C substituting for As (site 2 of 4) in Ge3As4 (space group P31c) (1 in 16) was studied in GGA-PBEsol, where its substitution energy equals 2.2 eV. An O-for-N substitution (O_N) in Ge3N4 (space group I-43d, #220) (1 in 16) was studied in r2SCAN+rVV10 (remark: doubtful: it includes the strain energy of another functional's geometry), where its substitution energy equals -0.2 eV. A Cl-for-S substitution (Cl_S) in WSSe (space group P-3m1, #164) (1 in 8) was studied in MS2 (remark: doubtful: it includes the strain energy of another functional's geometry), where its substitution energy equals 1.7 eV. Within r²SCAN, a Nb-for-Zr substitution (Nb_Zr) in ZrTiSi4 (space group F222, #22) (1 in 6) is found to have a substitution energy of -0.3 eV.